Within RPBE//rev-vdW-DF2, the reaction Mo((CH3)3CN)* → Mo(CH3C(CH2)(CH3)N)* + H* on Mo(111) is found to have an activation barrier from the adsorbed reactant of 0.91 eV.

the reaction Ru(Me-amd)2(CO)2* → Ru(CH3NC(CH3)NCH2)(Me-amd)(CO)2* + H* on Ru(0001) precovered with 5.0 H per nm² (1.59 nm² cell, Me-amd: N,N'-dimethylacetamidinate) was studied in r2SCAN+rVV10//rev-vdW-DF2 (remark: the same calculation in rev-vdW-DF2 missed its lab check on clean surfaces' barriers; the search may have missed a lower arrangement of the layer), where its activation barrier from the adsorbed reactant equals 0.69 eV, its energy of the transition state relative to the gas-phase reactant equals -3.58 eV and its energy of the transition state less that on the clean surface, both relative to the gas equals 0.06 eV.